DFT results

crystal & case & theory & remark & C_Q (e²qQ/h) of ¹⁷O [MHz] \\
\hline
amorphous InGaZnO4 (cooled at 270 K/ps) & O atom (bonded to 1 In, 1 Ga and 1 Zn; to 2 In, 1 Ga and 1 Zn without the defect; 3.58 Å from the defect) at an O vacancy holding two H (charge +2; as one H on metal and a hydroxyl; the missing O was bonded to 2 Ga and 1 Zn; nearest metals Ga at 1.8 Å, Zn at 1.9 Å, Ga at 2.4 Å, In at 2.8 Å and Zn at 3.6 Å) & LAK on r2SCAN geometries & such values missed their lab check; a learned potential made the glass; includes a lasting rearrangement of the glass & 4.04 \\